Computed values

According to ωB97M-V//r2SCAN+rVV10, the reaction La* + Cl* + C2H6(g) → La(C2H5)* + HCl(g) at a top La atom (originally bonded to 8 Cl) on LaCl3(10-10) (1.96 nm² cell) (remark: not checked against measurements) has a reaction energy of the ligand's uptake of 2.85 eV. At the RPBE//r2SCAN+rVV10 level, the reaction Al* + CH3CN(g) → Al(CH3CN)* at a top Al atom (originally bonded to 3 F and 3 O) on fluorinated α-Al2O3 (0001) surface with an F coverage of 10.2 nm⁻² (rebuilt surface structure, A_cell = 1.37 nm²) (remark: not checked against measurements; the surface has many rebuilt forms, and lower ones may exist) shows a reaction energy of the ligand's uptake of -1.34 eV. At the ωB97M-V//r2SCAN+rVV10 level, the reaction Hf(acac)* + F* + Hacac(g) → Hf(acac)2* + HF(g) at a top Hf atom (originally bonded to 6 F) on HfF4(-111) (1.78 nm² cell) (remark: not checked against measurements) shows a reaction energy of the ligand's uptake of -0.57 eV. At the HSE06-D3(BJ)//r2SCAN+rVV10 level, the reaction Hf* + F* + HCl(g) → HfCl* + HF(g) at a top Hf atom (originally bonded to 6 F; already out on the surface, 6.3 Å from its lattice site) on fluorinated (-111) surface of monoclinic HfO2 with 18.3 F atoms per nm² (rebuilt surface structure, A_cell = 1.31 nm²) (remark: not checked against measurements; the surface has many rebuilt forms, and lower ones may exist; the surface is metastable, as it has a lower form) shows a reaction energy of the ligand's uptake of 0.13 eV. According to rev-vdW-DF2//r2SCAN+rVV10, the reaction MgCl2(CH3CN)* + CH3CN(g) → MgCl2(CH3CN)2* at a top Mg atom (originally bonded to 5 O) on clean MgO(100) (surface unit cell of 1.41 nm²) (remark: not checked against measurements; a state may be metastable) has a reaction energy of the ligand's uptake of -0.59 eV. According to r2SCAN+rVV10, the reaction Pb(py)* + pyridine(g) → Pb(py)2* (py = pyridine) at a top Pb atom (originally bonded to 7 F) on β-PbF2 (111) facet (surface unit cell of 1.35 nm²) (remark: not checked against measurements; a state may be metastable; crowded by its periodic images) has a reaction energy of the ligand's uptake of -0.77 eV. According to rev-vdW-DF2//r2SCAN+rVV10, the reaction HfI3* + F* + HI(g) → HfI4* + HF(g) at a top Hf atom (originally bonded to 6 F) on amorphous HfOF2 (a-HfOF2) (surface unit cell of 1.39 nm²) (remark: not checked against measurements; a state may be metastable; one site of one small amorphous model) has a reaction energy of the ligand's uptake of 0.87 eV. According to HSE06-D3(BJ)//r2SCAN+rVV10, the reaction Ni(tfac)* + Htfac(g) → Ni(tfac)2* + H* (on O) (tfac = trifluoroacetylacetonate) at a top Ni atom (originally bonded to 5 O) on clean NiO(100) (surface unit cell of 1.38 nm²) (remark: not checked against measurements; crowded by its periodic images) has a reaction energy of the ligand's uptake of -1.29 eV. At the rev-vdW-DF2//r2SCAN+rVV10 level, the reaction Ag* + DME(g) → Ag(DME)* (DME = 1,2-dimethoxyethane) at a top Ag atom (originally bonded to 4 Cl) on AgCl(100) slab (surface unit cell of 1.81 nm²) (remark: not checked against measurements; the whole slab distorted, so it may not be the real surface) shows a reaction energy of the ligand's uptake of -0.63 eV. At the HSE06-D3(BJ)//r2SCAN+rVV10 level, the reaction Sn* + F* + HI(g) → SnI* + HF(g) at a top Sn atom (originally bonded to 5 O and 1 F) on fluorinated rutile SnO2(110) (9.3 F/nm²) (surface unit cell of 1.29 nm²) (remark: not checked against measurements; sensitive to the slab's thickness) shows a reaction energy of the ligand's uptake of -0.72 eV. At the RPBE//r2SCAN+rVV10 level, the reaction Hf* + F* + HNMe2(g) → Hf(NMe2)* + HF(g) at a top Hf atom (originally bonded to 6 F) on HfF4(-111) slab (surface unit cell of 1.78 nm²) (remark: not checked against measurements) shows a reaction energy of the ligand's uptake of 1.20 eV. According to ωB97M-V//r2SCAN+rVV10, the reaction Zn* + F* + Htfac(g) → Zn(tfac)* + HF(g) (tfac = trifluoroacetylacetonate) at a top Zn atom (originally bonded to 5 F) on ZnF2(110) slab (surface unit cell of 1.65 nm²) (remark: not checked against measurements) has a reaction energy of the ligand's uptake of -0.45 eV. According to r2SCAN+rVV10, the reaction Cd* + F* + Ga(NMe2)3(g) → Cd(NMe2)* + GaF(NMe2)2(g) at a top Cd atom (originally bonded to 7 F) on CdF2(111) (1.50 nm² cell) (remark: not checked against measurements; a state may be metastable) has a reaction energy of the ligand's uptake of 0.25 eV. At the RPBE//r2SCAN+rVV10 level, the reaction Cu(NH3)* + NH3(g) → Cu(NH3)2* at a top Cu atom (originally bonded to 3 Cl) on CuCl(110) slab (surface unit cell of 1.60 nm²) (remark: not checked against measurements; a state is an ion pair, not a neutral adsorbed molecule; the whole slab distorted, so it may not be the real surface) shows a reaction energy of the ligand's uptake of -0.57 eV. According to rev-vdW-DF2//r2SCAN+rVV10, the reaction Fe* + CH3OH(g) → Fe(OCH3)* + H* (on O) at a top Fe atom (originally bonded to 5 O) on clean α-Fe2O3(01-12) surface (surface unit cell of 1.35 nm²) (remark: not checked against measurements) has a reaction energy of the ligand's uptake of -0.98 eV. At the r2SCAN+rVV10 level, the reaction Ga(OCH3)* + Cl* + CH3OH(g) → Ga(OCH3)2* + HCl(g) at a top Ga atom (originally bonded to 3 N and 2 Cl) on GaN(0001) with Cl:Ga(top) = 3:4 (surface unit cell of 1.05 nm²) (remark: not checked against measurements; a state may be metastable; the polar slab has an unscreened field) shows a reaction energy of the ligand's uptake of 0.19 eV. According to RPBE//r2SCAN+rVV10, the reaction Ga(PMe3)* + PMe3(g) → Ga(PMe3)2* at a top Ga atom (originally bonded to 5 F) on amorphous GaF3 (1.39 nm² cell) (remark: not checked against measurements; a state may be metastable; one site of one small amorphous model) has a reaction energy of the ligand's uptake of -0.23 eV. According to rev-vdW-DF2//r2SCAN+rVV10, the reaction In* + F* + Hacnac(g) → In(acnac)* + HF(g) (acnac = 4-iminopent-2-en-2-olate) at a top In atom (originally bonded to 6 F) on InF3(01-12) slab (surface unit cell of 1.17 nm²) (remark: not checked against measurements) has a reaction energy of the ligand's uptake of -0.41 eV. At the rev-vdW-DF2//r2SCAN+rVV10 level, the reaction Al(NMe2)2* + F* + HNMe2(g) → Al(NMe2)3* + HF(g) at a top Al atom (originally bonded to 5 F) on α-AlF3(11-20) (surface unit cell of 1.39 nm²) (remark: not checked against measurements; a state may be metastable) shows a reaction energy of the ligand's uptake of 2.13 eV. At the rev-vdW-DF2//r2SCAN+rVV10 level, the reaction InCl3(PMe3)* + PMe3(g) → InCl3(PMe3)2* at a top In atom (originally bonded to 5 O) on In2O3 (bixbyite), (111) surface, no adsorbates (surface unit cell of 1.78 nm²) (remark: not checked against measurements; a state may be metastable) shows a reaction energy of the ligand's uptake of -0.76 eV. At the RPBE//r2SCAN+rVV10 level, the reaction La(tfac)* + Htfac(g) → La(tfac)2* + H* (on O) (tfac = trifluoroacetylacetonate) at a top La atom (originally bonded to 6 O) on bare h-La2O3(0001) slab (surface unit cell of 1.20 nm²) (remark: not checked against measurements; crowded by its periodic images) shows a reaction energy of the ligand's uptake of -0.60 eV. At the HSE06-D3(BJ)//r2SCAN+rVV10 level, the reaction Pd* + Cl* + H(Me2amd)(g) → Pd(Me2amd)* + HCl(g) (Me2amd = N,N'-dimethylacetamidinate) at a top Pd atom (originally bonded to 4 Cl) on α-PdCl2(110) (surface unit cell of 1.55 nm²) (remark: not checked against measurements) shows a reaction energy of the ligand's uptake of 0.47 eV.